Calculated properties

Q: What does rev-vdW-DF2 give for subsurface interstitial O under the Al/Ru-terminated RuAl(110) surface (the most weakly bound atom of an adsorbed layer of 10.5 O atoms/nm² (8 per cell), with the others left on the surface, most stable site 2.15 to 4.3 Å deep)?
A: The O height above the topmost atoms of the clean surface is -4.09 Å, the shortest d(O–Al) is 1.81 Å, the shortest d(O–Ru) is 2.17 Å, the d(O–O) to the nearest other atom of the adlayer is 5.53 Å and the Bader charge on O is -1.40 e.